With r²SCAN+U, we obtain for triclinic Cr3O24P6Ti4 (P-1, No. 2) an elastic constant (C11) of 335 GPa, an elastic constant (C12) of 74.0 GPa, an elastic constant (C13) of 66.2 GPa, an elastic constant (C22) of 207 GPa, an elastic constant (C23) of 90.5 GPa and an elastic constant (C33) of 154 GPa. With r2SCAN, we obtain for Sm2(SeO3)3 (P-1) an elastic constant (C45) of 1.9 GPa, an elastic constant (C46) of 0.2 GPa and an elastic constant (C56) of -5.9 GPa. With r2SCAN, we obtain for Sc3Mg2Ru (P4/mmm) an elastic constant (C11) of 156 GPa, an elastic constant (C12) of 24.8 GPa, an elastic constant (C13) of 48.3 GPa, an elastic constant (C33) of 67.9 GPa, an elastic constant (C44) of 55.9 GPa and an elastic constant (C66) of 26.6 GPa. Calculations on tetragonal Ge5La8Te (I-4, No. 82) with r2SCAN yield an elastic constant (C16) of 3.8 GPa. With r2SCAN, we obtain for Th2Au (I4/mcm) an elastic constant (C11) of 137 GPa, an elastic constant (C12) of 73.0 GPa, an elastic constant (C13) of 64.2 GPa, an elastic constant (C33) of 95.5 GPa, an elastic constant (C44) of 30.8 GPa and an elastic constant (C66) of 12.7 GPa. Calculations on Lu2CI2 (P-3m1) with r²SCAN+rVV10 yield an elastic constant (C11) of 139 GPa, an elastic constant (C12) of 35.5 GPa, an elastic constant (C13) of 8.9 GPa, an elastic constant (C33) of 49.0 GPa, an elastic constant (C44) of 10.6 GPa and an elastic constant (C14) of 1.1 GPa. Calculations on monoclinic CoIr3Ru (C2/m, No. 12) with r2SCAN yield an elastic constant (C46) of -20.1 GPa. With r2SCAN, we obtain for monoclinic iron monostannide (C2/m, No. 12) an elastic constant (C46) of 3.4 GPa. With r2SCAN, we obtain for Ca2IrCu3 (R-3m) an elastic constant (C11) of 147 GPa, an elastic constant (C12) of 69.6 GPa, an elastic constant (C13) of 72.8 GPa, an elastic constant (C33) of 178 GPa, an elastic constant (C44) of 45.0 GPa and an elastic constant (C14) of 10.2 GPa. Calculations on monoclinic AgAuS3Te (P2_1/m, No. 11) with r2SCAN yield an elastic constant (C11) of 29.4 GPa, an elastic constant (C12) of 25.0 GPa, an elastic constant (C13) of 26.9 GPa, an elastic constant (C22) of 64.0 GPa, an elastic constant (C23) of 29.8 GPa and an elastic constant (C33) of 106 GPa. With r2SCAN, we obtain for tetragonal InLa2Sn2 (P4/mbm, No. 127) an elastic constant (C11) of 66.2 GPa, an elastic constant (C12) of 40.8 GPa, an elastic constant (C13) of 43.8 GPa, an elastic constant (C33) of 99.8 GPa, an elastic constant (C44) of 43.0 GPa and an elastic constant (C66) of 24.6 GPa. Calculations on orthorhombic CaRh2Sr2 (Immm, No. 71) with r2SCAN yield an elastic constant (C44) of 11.5 GPa, an elastic constant (C55) of 30.5 GPa and an elastic constant (C66) of 19.7 GPa. Calculations on triclinic C20H28S4 (P-1, No. 2) with r²SCAN+rVV10 yield an elastic constant (C45) of -0.1 GPa, an elastic constant (C46) of 0.6 GPa and an elastic constant (C56) of -1.2 GPa. Calculations on monoclinic C2H8N2O7V2Zn2 (P2_1, No. 4) with r²SCAN+U+rVV10 yield an elastic constant (C44) of 23.5 GPa, an elastic constant (C55) of 20.3 GPa, an elastic constant (C66) of 28.3 GPa, an elastic constant (C15) of 6.5 GPa, an elastic constant (C25) of 7.2 GPa and an elastic constant (C35) of 11.7 GPa. Calculations on G-phase Co16Ge7Zr6 with r2SCAN yield an elastic constant (C11) of 320 GPa, an elastic constant (C12) of 103 GPa and an elastic constant (C44) of 97.5 GPa. Calculations on triclinic C17H14CuN5S (P-1, No. 2) with r²SCAN+rVV10 yield an elastic constant (C45) of 0.8 GPa, an elastic constant (C46) of 2.6 GPa and an elastic constant (C56) of 0.8 GPa. With r2SCAN, we obtain for orthorhombic Pd3Sr2 (Immm, No. 71) an elastic constant (C11) of 124 GPa, an elastic constant (C12) of 70.1 GPa, an elastic constant (C13) of 31.0 GPa, an elastic constant (C22) of 113 GPa, an elastic constant (C23) of 39.4 GPa and an elastic constant (C33) of 100 GPa. Calculations on orthorhombic ScSe3 (Cmcm, No. 63) with r²SCAN+rVV10 yield an elastic constant (C44) of 15.0 GPa, an elastic constant (C55) of 70.8 GPa and an elastic constant (C66) of 15.0 GPa. Calculations on trigonal AlO3Sn (P-31m, No. 162) with r2SCAN yield an elastic constant (C11) of 254 GPa, an elastic constant (C12) of 82.5 GPa, an elastic constant (C13) of 57.6 GPa, an elastic constant (C33) of 172 GPa, an elastic constant (C44) of 25.3 GPa and an elastic constant (C15) of -12.6 GPa. With r2SCAN, we obtain for orthorhombic Au9In2Sr3 (Immm, No. 71) an elastic constant (C44) of 21.8 GPa, an elastic constant (C55) of 9.8 GPa and an elastic constant (C66) of 23.6 GPa. Calculations on monoclinic AgBa3O8Si2 (C2/m, No. 12) with r2SCAN (remark: elastically unstable) yield an elastic constant (C44) of -20.3 GPa, an elastic constant (C55) of 38.1 GPa, an elastic constant (C66) of -21.3 GPa, an elastic constant (C15) of 15.1 GPa, an elastic constant (C25) of -8.3 GPa and an elastic constant (C35) of 7.3 GPa. With r²SCAN+rVV10, we obtain for Cu2GaAlTe4 (I-4) an elastic constant (C11) of 82.0 GPa, an elastic constant (C12) of 46.1 GPa, an elastic constant (C13) of 46.6 GPa, an elastic constant (C33) of 81.5 GPa, an elastic constant (C44) of 37.3 GPa and an elastic constant (C66) of 37.2 GPa. Calculations on LaYPd6 (P4/mmm) with r2SCAN yield an elastic constant (C11) of 186 GPa, an elastic constant (C12) of 96.4 GPa, an elastic constant (C13) of 98.2 GPa, an elastic constant (C33) of 187 GPa, an elastic constant (C44) of 58.6 GPa and an elastic constant (C66) of 58.7 GPa. With r2SCAN, we obtain for Mg2Rh5ZnB2 (P4/mbm) an elastic constant (C11) of 292 GPa, an elastic constant (C12) of 140 GPa, an elastic constant (C13) of 118 GPa, an elastic constant (C33) of 386 GPa, an elastic constant (C44) of 89.2 GPa and an elastic constant (C66) of 91.5 GPa. With r2SCAN, we obtain for orthorhombic HfSi2Zr (Pmc2_1, No. 26) an elastic constant (C44) of 103 GPa, an elastic constant (C55) of 149 GPa and an elastic constant (C66) of 84.9 GPa. Calculations on tetragonal Ag2Au3 (I4/mmm, No. 139) with r2SCAN yield an elastic constant (C11) of 172 GPa, an elastic constant (C12) of 104 GPa, an elastic constant (C13) of 123 GPa, an elastic constant (C33) of 154 GPa, an elastic constant (C44) of 37.1 GPa and an elastic constant (C66) of 16.1 GPa. Calculations on tetragonal GeLa2Mg (P4/mmm, No. 123) with r2SCAN yield an elastic constant (C11) of 90.5 GPa, an elastic constant (C12) of 37.1 GPa, an elastic constant (C13) of 29.9 GPa, an elastic constant (C33) of 68.2 GPa, an elastic constant (C44) of 18.0 GPa and an elastic constant (C66) of 34.6 GPa. Calculations on monoclinic Ge2N2O (Cc, No. 9) with r2SCAN yield an elastic constant (C46) of -10.5 GPa. Calculations on Sr2AlSi2 (C2/m) with r2SCAN yield an elastic constant (C11) of 76.1 GPa, an elastic constant (C12) of 23.8 GPa, an elastic constant (C13) of 25.8 GPa, an elastic constant (C22) of 90.3 GPa, an elastic constant (C23) of 29.6 GPa and an elastic constant (C33) of 101 GPa. Calculations on monoclinic MgS4Zn3 (Pm, No. 6) with r2SCAN yield an elastic constant (C44) of 28.5 GPa, an elastic constant (C55) of 25.7 GPa, an elastic constant (C66) of 25.3 GPa, an elastic constant (C15) of 0.0 GPa, an elastic constant (C25) of 0.3 GPa and an elastic constant (C35) of -0.3 GPa. Calculations on YAuZn3 (Cmcm) with r2SCAN yield an elastic constant (C11) of 134 GPa, an elastic constant (C12) of 88.8 GPa, an elastic constant (C13) of 56.2 GPa, an elastic constant (C22) of 123 GPa, an elastic constant (C23) of 86.8 GPa and an elastic constant (C33) of 132 GPa. Calculations on wurtzite gallium(III) phosphide with r2SCAN yield an elastic constant (C11) of 171 GPa, an elastic constant (C12) of 53.7 GPa, an elastic constant (C13) of 34.4 GPa, an elastic constant (C33) of 200 GPa and an elastic constant (C44) of 46.8 GPa.